Simulation summary

## Ag4SiGeS6 [Cm]
r2SCAN results
minimum distance from Ag to its nearest neighbors: 2.495 angstrom
distance from Ag to its farthest first-shell neighbor: 2.608 angstrom

## Ag₄Ge₂S₄TeSe [Cm, no. 8]
r2SCAN results
minimum distance from Ag to its nearest neighbors: 2.516 angstrom
distance from Ag to its farthest first-shell neighbor: 2.807 angstrom

## Ag4Hg2Sn2SeS3Te4 [Cm]
PBEsol results
minimum distance from Ag to its nearest neighbors: 2.477 angstrom
distance from Ag to its farthest first-shell neighbor: 2.770 angstrom

## Ag₂ZnSnS₃Te [Cm, no. 8]
HSE06 results
minimum distance from Ag to its nearest neighbors: 2.552 angstrom
distance from Ag to its farthest first-shell neighbor: 2.792 angstrom